DFT results

With PBEsol, we obtain for orthorhombic TiTaRuAl<sub>3</sub> [Amm2, no. 38] a formation energy of -0.35 eV per atom. Calculations on tetragonal Ti<sub>7</sub>Au [P4/mmm, no. 123] with PBEsol yield an elastic constant C33 of 135.3 GPa, an elastic constant C44 of 60.68 GPa, a Poisson's ratio (Hill average) of 0.408, a longitudinal speed of sound in a polycrystal of 4.881 km/s, a transverse speed of sound in a polycrystal of 1.919 km/s and an elastic Debye temperature of 254.2 K. With PBEsol, we obtain for orthorhombic Zr<sub>4</sub>NiCu [Cmmm, no. 65] a density of states within about 0.2 eV of the Fermi level of 0.764 states/eV per atom, a shear modulus (Hill average) of 46.80 GPa, a Young's modulus (Hill average) of 124.8 GPa, a Poisson's ratio (Hill average) of 0.333, a longitudinal speed of sound in a polycrystal of 5.036 km/s and a transverse speed of sound in a polycrystal of 2.520 km/s. Calculations on Pb4CdSTe4 [R3m] (+2.4% shear strain between [11-20] and [1-100]) with PET-OMat-S (machine-learned potential) yield a lowest optical phonon at the zone centre (negative if imaginary) of 18.50 cm⁻¹. Calculations on trigonal B<sub>2</sub>NP [P3m1, no. 156] with WC (remark: without LO-TO splitting) yield a highest zone-center phonon of 1001 cm⁻¹. Calculations on tetragonal AgZnVO<sub>4</sub> [I-4, no. 82] (biaxial ε<sub>∥</sub> = +0.8%, (100) plane) with r2SCAN yield an energy relative to the unstrained cell of 0.421 meV/atom and a mean in-plane stress, positive in tension of 0.552 GPa. Calculations on orthorhombic Ti<sub>4</sub>TaV<sub>3</sub>Mn<sub>2</sub> [Amm2, no. 38] with MACE-MPA-0 (machine-learned potential) yield a formation energy of -0.09 eV per atom. With r2SCAN, we obtain for SrHfPd2Al [I-4m2] a resistivity times mean free path, ρλ (along c) of 18.33 10⁻¹⁶ Ω m². Calculations on orthorhombic NiSn<sub>4</sub> [Fmmm, no. 69] with HSE12s yield a computed band gap of 0.00 eV. Calculations on monoclinic Ba<sub>2</sub>MgAl<sub>2</sub>As<sub>4</sub> [C2/m, no. 12] with HSE06 yield a computed band gap of 0.87 eV. With PET-MAD-S 1.6 (machine-learned potential), we obtain for tetragonal Ge<sub>2</sub>Si [I4<sub>1</sub>/amd, no. 141] a volume of 21.8 Å³ per atom. Calculations on Y4Pd3PtBi4 [P-43m] with HSE06 yield a bulk modulus of 88 GPa. Calculations on orthorhombic TiSiC<sub>2</sub> [Pmn2<sub>1</sub>, no. 31] with PBEsol (remark: doubtful) yield a hole mass (harmonic mean over directions) of 1.014 m_e. Calculations on Li3H2F [P-3m1] with PBE0 yield a computed smallest direct gap of 6.154 eV. With PBEsol, we obtain for rhombohedral KHBr<sub>2</sub> [R-3m, no. 166] (uniaxially strained by -2.4% along [1-100]) a volume of 35.6 Å³ per atom. With PBEsol, we obtain for orthorhombic Ni<sub>2</sub>AgAl<sub>3</sub> [Cmmm, no. 65] a formation energy of -0.42 eV per atom.